{"compound": "Co4Fe3Mn5Si2Sn2", "space_group": "I-42m", "method": "PET-OMat-S (machine-learned potential)", "transverse sound velocity vt of the polycrystalline aggregate [km s⁻¹]": 2.821, "θD from elastic constants [K]": 407.2}
{"compound": "Co2Cu8NiPt3", "space_group": "C2", "method": "EAM (force field)", "transverse sound velocity vt of the polycrystalline aggregate [km s⁻¹]": 2.082, "θD from elastic constants [K]": 306.5}
{"compound": "Po3SSr4", "space_group": "Pm-3m", "method": "GGA-PBEsol", "transverse sound velocity vt of the polycrystalline aggregate [km s⁻¹]": 1.913, "θD from elastic constants [K]": 191.6}
{"compound": "CCoZr", "space_group": "P-62m", "method": "GGA-PBEsol", "transverse sound velocity vt of the polycrystalline aggregate [km s⁻¹]": 3.484, "θD from elastic constants [K]": 521.9}
{"compound": "Co2PtNiCu4", "space_group": "P3m1", "method": "GGA-PBEsol", "transverse sound velocity vt of the polycrystalline aggregate [km s⁻¹]": 2.638, "θD from elastic constants [K]": 387.9}
{"compound": "Mg3CdHf4Pt6", "space_group": "Pm", "method": "PET-MAD-S 1.6 (machine-learned potential)", "transverse sound velocity vt of the polycrystalline aggregate [km s⁻¹]": 1.816, "θD from elastic constants [K]": 228.9}
{"compound": "Sr4Zn8SnGeSi6", "space_group": "I-42m", "method": "PET-OMAD-S (machine-learned potential)", "transverse sound velocity vt of the polycrystalline aggregate [km s⁻¹]": 2.509, "θD from elastic constants [K]": 310.3}
{"compound": "CoIrTa10", "space_group": "C2/m", "method": "SevenNet-l3i5 (machine-learned potential)", "transverse sound velocity vt of the polycrystalline aggregate [km s⁻¹]": 1.490, "θD from elastic constants [K]": 194.3}
{"compound": "Sc4ZrTi3Co8", "space_group": "Pm-3m", "method": "SevenNet-0 (machine-learned potential)", "transverse sound velocity vt of the polycrystalline aggregate [km s⁻¹]": 1.968, "θD from elastic constants [K]": 271.5}
{"compound": "AgAu3Pt4W4", "space_group": "I4mm", "method": "EAM (force field)", "remark": "doubtful: it relaxed to a cell whose proportions differ from the given one's by over 8%", "transverse sound velocity vt of the polycrystalline aggregate [km s⁻¹]": 1.224, "θD from elastic constants [K]": 162.7}
{"compound": "ordered ZnSi0.5Ge0.5P2", "space_group": "I-4", "method": "MACE-MPA-0 (machine-learned potential)", "transverse sound velocity vt of the polycrystalline aggregate [km s⁻¹]": 3.276, "θD from elastic constants [K]": 400.8}
{"compound": "K2B4BiPO12", "space_group": "P-1", "method": "SevenNet-0 (machine-learned potential)", "transverse sound velocity vt of the polycrystalline aggregate [km s⁻¹]": 2.985, "θD from elastic constants [K]": 426.1}
{"compound": "Ce3Co2LaN2Ni2", "space_group": "Fmmm", "method": "SevenNet-l3i5 (machine-learned potential)", "transverse sound velocity vt of the polycrystalline aggregate [km s⁻¹]": 1.982, "θD from elastic constants [K]": 254.8}
{"compound": "ordered CaPdAs0.75P0.25", "space_group": "Fmm2", "method": "PET-OMat-S (machine-learned potential)", "transverse sound velocity vt of the polycrystalline aggregate [km s⁻¹]": 2.040, "θD from elastic constants [K]": 245.3}
{"compound": "Ba3SrAg4As2Sb2", "space_group": "Cm", "method": "MACE-MPA-0 (machine-learned potential)", "transverse sound velocity vt of the polycrystalline aggregate [km s⁻¹]": 1.976, "θD from elastic constants [K]": 211.4}
{"compound": "TiRu4SiGe2", "space_group": "Pmmm", "method": "MACE-MPA-0 (machine-learned potential)", "transverse sound velocity vt of the polycrystalline aggregate [km s⁻¹]": 3.397, "θD from elastic constants [K]": 474.5}